We ran MACE-MPA-0 (machine-learned potential) on ordered Hf0.25Zr0.75TiMnRu (space group P-43m) and found that its polycrystalline shear wave velocity is 2.954 km/s and its Debye temperature from elastic wave velocities is 393.5 K.
We ran rMS-RPBEl on a (11-20)-oriented surface of La2PtPd (space group R-3m) (d_slab = 6.3 Å) and found that its mean density of states in a window of roughly ±0.2 eV centred on EF is 0.627 states/eV per atom.
When titanium mononitride (space group Pm-3m) is calculated with r2SCAN, the mean density of states in a window of roughly ±0.4 eV centred on EF is 0.807 states/eV per atom.
We ran DD-r2SCANH on AlMg2SbO6 (space group R3) and found that its theoretical band gap Eg is 6.38 eV.
When a neutral Na-on-K antisite in KNa2Ag3P2 (space group R-3m) (32-atom cell, from the pure elements) is calculated with LDA, the formation energy is 0.52 eV.
We ran HSE06 on a (101)-oriented surface of InGa2Sn (space group P4/nmm) (d_slab = 8.2 Å) (remark: doubtful: it includes the strain energy of another functional's geometry) and found that its γ_surf is 0.26 J/m².
We ran revTPSS on ordered Hf0.2Zr0.8N (space group I4/mmm) and found that its mean density of states in a window of roughly ±0.4 eV centred on EF is 0.319 states/eV per atom.
When Cu3Ag6Pd3Sn4 (space group Cm) is calculated with SevenNet-0 (machine-learned potential), the bulk modulus B is 97 GPa.
We ran r2SCAN on the point defect Mg_{Co} in cubic Laves phase NbCo2 (site fraction 1/16) and found that its unit-cell parameter a is 6.723 Å, its ⟨dNN⟩ (dopant site, 6-fold coordination) is 2.426 Å and its volumetric strain based on volume per atom is 2.195 %.
When a (11-20)-oriented surface of BaYPd2Ga2 (space group P-3m1) (d_slab = 6.8 Å) is calculated with HISS (remark: doubtful: it includes the strain energy of another functional's geometry), the γ_surf is 1.00 J/m².
We ran r2SCAN on SrSnSeTe (space group Pmm2) and found that its unit-cell parameter a is 4.470 Å, its unit-cell parameter b is 6.323 Å and its cell length c is 4.767 Å.
When the point defect Va_{Ti} (q = 0) in TiCo (space group Pnma) (32 atoms per supercell) is calculated with HSE06, the mean density of states in a window of roughly ±0.4 eV centred on EF is 0.562 states/eV per atom.
We ran PBEsol+DMFT on V4C2PS (space group P-6m2) and found that its maximum dynamically screened moment of a d shell in the paramagnetic state is 0.230 Bohr magnetons and its largest instantaneous d-electron local moment is 1.802 Bohr magnetons.
We ran PET-OMat-S (machine-learned potential) on MgZnIn (space group P-6m2) and found that its arithmetic mean of the Voigt and Reuss shear moduli is 8.35 GPa, its Hill Young's modulus EH is 23.74 GPa, its C11 is 71.61 GPa, its C12 is 62.51 GPa, its C13 is 33.23 GPa and its C33 is 62.90 GPa.
We ran PET-OMAD-S (machine-learned potential) on Ta5W4Cu (space group P4/mmm) (remark: without LO-TO splitting) and found that its ω_max(Γ) is 192 cm⁻¹.
When the point defect Pd_{Y} in beta-yttrium pyrosilicate (site fraction 1/6) is calculated with CAM-B3LYP, the theoretical gap between the highest occupied and lowest unoccupied levels is 5.697 eV, the total spin moment per cell is 1 Bohr magnetons and the largest local spin magnetic moment μ_spin is 0.661 Bohr magnetons.
When a (100)-oriented surface of Ba3Ge4 (space group Immm) (d_slab = 8.5 Å) is calculated with r2SCAN, the mean density of states in a window of roughly ±0.2 eV centred on EF is 0.297 states/eV per atom.
We ran HSE06+D3 on a sheet of Sr2SeBr2 (space group R-3m) (3 layers) and found that its average nearest-neighbor distance ⟨dNN⟩ is 3.058 Å, its vertical height h between the lowest and highest atoms is 26.39 Å and its mean layer spacing is 9.825 Å.
When the point defect Si_{P} in ordered In0.25Ga0.5Al0.25P (space group I-4) (site fraction 1/16) is calculated with SOGGA (remark: doubtful), the ΔE_sub is 1.81 eV.
When the point defect C_{N} (site 1 of 6) in Sc4InAlN6 (space group P3m1) (site fraction 1/24) is calculated with MACE-MPA-0+D3(BJ) (machine-learned potential), the ΔE_sub is 3.53 eV.
When the point defect Va_{Al} (q = 0) (site 2 of 4) in ordered AlP0.125As0.875 (space group R3) (pure-element reservoirs, 64-atom supercell) is calculated with MACE-MPA-0 (machine-learned potential), the formation energy is 2.47 eV.
We ran PBEsol on TiRhAs (space group P31m) and found that its mean density of states in a window of roughly ±0.4 eV centred on EF is 0.727 states/eV per atom.
We ran PBEsol+D3(BJ) on Sr2SiO4 (space group Fddd) and found that its theoretical direct band gap is 4.156 eV.
We ran HSE06 on the point defect Va_{Se} (q = 0) (6-fold site) in In6Se3S2 (space group C2/m) (pure-element reservoirs, 33-atom supercell) (remark: doubtful: it includes the strain energy of another functional's geometry) and found that its formation energy is 2.47 eV.
We ran optB88-vdW on the point defect Ga_{Ru} in Ru2Al3 (space group I4/mmm) (site fraction 1/18) and found that its mean density of states in a window of roughly ±0.4 eV centred on EF is 0.268 states/eV per atom.
When C substituting for P in BaIrP (space group P213) (1 in 16) is calculated with BEEF-vdW, the mean density of states in a window of roughly ±0.4 eV centred on EF is 0.358 states/eV per atom.
When Ti3Co2Li3 (space group P-62m) is calculated with PBEsol, the average volume per atom is 14.2 Å³ per atom.
We ran AM05 on BaSr2Ag3O6 (space group C2/m) and found that its mean density of states in a window of roughly ±0.4 eV centred on EF is 0.191 states/eV per atom.
We ran PBEsol on Y3Fe4B4C3 (space group I4/mmm) and found that its mean density of states in a window of roughly ±0.4 eV centred on EF is 0.528 states/eV per atom, its spin polarization around the Fermi energy is -47.43 %, its arithmetic mean of the Voigt and Reuss shear moduli is 88.95 GPa, its Hill Young's modulus EH is 228.7 GPa, its C11 is 271.6 GPa and its C12 is 171.8 GPa.
When ScBi3S6 (space group P21/m) is calculated with PET-OMAD-S+D3(BJ) (machine-learned potential) (remark: without LO-TO splitting), the ω_max(Γ) is 323 cm⁻¹.
When a (010)-oriented surface of ordered Mg0.5Cd0.5Se0.5Te0.5 (space group Cc) (d_slab = 13.2 Å) is calculated with r2SCAN+D3(BJ)-ATM, the theoretical band gap Eg is 2.37 eV.
When Cs2TaBr6 (space group Fm-3m) is calculated with r2SCAN, the unit-cell parameter a is 10.85 Å, the crystal density is 4.823 g/cm³, the average nearest-neighbor distance ⟨dNN⟩ is 2.852 Å and the closest atom–atom distance is 2.570 Å.